1. low-density amorphous InGaZnO$_{4}$ (5.53 g/cm³), Ga atom (bonded to 4 O; 3.80 Å from the defect) at an O vacancy holding two H (charge +2; as one H on metal and a hydroxyl; the missing O was bonded to 2 In and 2 Zn; nearest metals In at 1.9 Å, In at 2.1 Å, Zn at 2.4 Å, Zn at 3.1 Å and Ga at 3.6 Å): LAK on r2SCAN geometries (remark: such values missed their lab check; a learned potential made the glass) C_Q (e²qQ/h) of ⁷¹Ga 17.9 MHz
2. splitting of surface-bound RuCl into adsorbed ruthenium and chlorine atoms on Ru(0001): optB88-vdW//rev-vdW-DF2 (remark: the same calculation in rev-vdW-DF2 missed its lab check) activation energy from the adsorbed reactant 0.47 eV
3. alpha-Al$_{2}$O$_{3}$ (R$\bar{3}$c), Rh dopant on an Al site, net spin 0 μB at charge 0 and 1 μB at charge -1: r2SCAN (remark: from an extrapolated curve; such barriers missed their lab check, and real ones can be far lower) classical electron trapping barrier from configuration-coordinate potential energy curves, defect charge 0 before capture 0.19 eV
4. a free-standing (101) film of 8 cation layers cut from polar orthorhombic (Pca21) HfO2, polar axis c, in-plane lattice relaxed, with areas as cut, with 1 × (OH⁻ added on the positive face and H⁺ added on the negative face) per 36 Å² cell: one-shot HSE06 on r2SCAN+rVV10 orbitals and geometries (remark: not checked against measurements; sensitive to the arrangement of H; the k-mesh can miss a band edge) ionization energy at the positive polar face 6.98 eV, ionization potential of the negatively polarized surface 6.97 eV, electron affinity of the positive polar surface 1.34 eV, depth of the conduction band minimum below the vacuum level of the negative polar face 1.33 eV, calculated band-gap energy (counting any surface states) 5.64 eV
5. alpha-quartz SiO$_{2}$ (P3$_{2}$21), Fe dopant on a Si site, net spin 4 μB at charge 0 and 5 μB at charge -1, in a metastable form at charge -1: HISS (remark: from an extrapolated curve; such barriers missed their lab check, and real ones can be far lower) ΔE$_{b}$ for hole capture, q = -1 (classical, from potential energy curves along the configuration coordinate) 0.44 eV